AgPbS$_{2}$SeY (space group Cmcm, No. 63) by PBEsol => computed energy band gap 1.1 eV
MoPtS$_{6}$Sn (space group Cm, No. 8) by r2SCAN+rVV10 => computed energy band gap 0.0 eV
CdCu$_{2}$SeSiTe$_{3}$ (space group Cm, No. 8) by HSE06 => computed energy band gap 1.3 eV
AgInSe (space group Cmcm), on the lattice of KInSe by HISS => computed energy band gap 0.0 eV